Calculated properties

r2SCAN+rVV10 gives Sr2Bi2O2Te3 in C2/m, No. 12 a Sr RMS displacement per axis at 0 K of 0.044 Å, a Bi RMS displacement per axis at 0 K of 0.036 Å, an O RMS displacement per axis at 0 K of 0.060 Å and a Te RMS displacement per axis at 0 K of 0.043 Å. r2SCAN predicts that Y3Rh3Ga8 in Immm has an Y RMS displacement per axis at 0 K of 0.040 Å, a Rh RMS displacement per axis at 0 K of 0.036 Å and a Ga RMS displacement per axis at 0 K of 0.042 Å. r2SCAN predicts that SrHf4(AsO4)6 in R-3, No. 148 has a Sr RMS displacement per axis at 0 K of 0.055 Å, a Hf RMS displacement per axis at 0 K of 0.030 Å, an As RMS displacement per axis at 0 K of 0.036 Å and an O RMS displacement per axis at 0 K of 0.064 Å. r2SCAN gives Mg2ZnWN4 in I-42m, No. 121 a Mg RMS displacement per axis at 0 K of 0.050 Å, a Zn RMS displacement per axis at 0 K of 0.042 Å, a W RMS displacement per axis at 0 K of 0.026 Å and a N RMS displacement per axis at 0 K of 0.052 Å. r2SCAN+rVV10 predicts that CsYZnSe3 in Cmcm, No. 63 has a Cs RMS displacement per axis at 0 K of 0.049 Å, an Y RMS displacement per axis at 0 K of 0.042 Å, a Zn RMS displacement per axis at 0 K of 0.049 Å and a Se RMS displacement per axis at 0 K of 0.044 Å. r2SCAN predicts that M'-type GdTaO4 has a Gd RMS displacement per axis at 0 K of 0.030 Å, a Ta RMS displacement per axis at 0 K of 0.027 Å and an O RMS displacement per axis at 0 K of 0.054 Å. r2SCAN+U gives Ca4MnF10 in R-3m, No. 166 a Ca RMS displacement per axis at 0 K of 0.046 Å, a Mn RMS displacement per axis at 0 K of 0.048 Å and a F RMS displacement per axis at 0 K of 0.062 Å. r2SCAN gives La2Rh3Sn5 in Ibam, No. 72 a La RMS displacement per axis at 0 K of 0.038 Å, a Rh RMS displacement per axis at 0 K of 0.039 Å and a Sn RMS displacement per axis at 0 K of 0.037 Å. r2SCAN predicts that delta-Y2S3 in P21/m has an Y RMS displacement per axis at 0 K of 0.040 Å and a S RMS displacement per axis at 0 K of 0.051 Å. r2SCAN+U predicts that Co3(BO3)2 in P21212 has a Co RMS displacement per axis at 0 K of 0.041 Å, a B RMS displacement per axis at 0 K of 0.052 Å and an O RMS displacement per axis at 0 K of 0.054 Å. r2SCAN+U+rVV10 gives FeI2 in C2/m, No. 12 a Fe RMS displacement per axis at 0 K of 0.054 Å and an I RMS displacement per axis at 0 K of 0.044 Å. r2SCAN gives Pd2In2O7 in Fd-3m a Pd RMS displacement per axis at 0 K of 0.027 Å, an In RMS displacement per axis at 0 K of 0.034 Å and an O RMS displacement per axis at 0 K of 0.051 Å.